Ca2Cl2S in R-3m; PET-OMat-S+D3(BJ) (machine-learned potential); volume 25 Å³ per atom
Au6In2SbSn in Pmm2; PBEsol; volume 21 Å³ per atom
AsCoNdO in P4/nmm; r2SCAN; volume 17 Å³ per atom
Au3C4Nb8Sn in Imm2; r2SCAN; volume 15 Å³ per atom
Fr2Sb3 in Fmmm; r2SCAN; volume 52 Å³ per atom
BaBeHP in P3m1; PBEsol; volume 17 Å³ per atom
Ag5CuNi8 in Amm2; PBEsol; volume 13 Å³ per atom
Cd2SSe in R3m; PET-OMAD-S (machine-learned potential); volume 26 Å³ per atom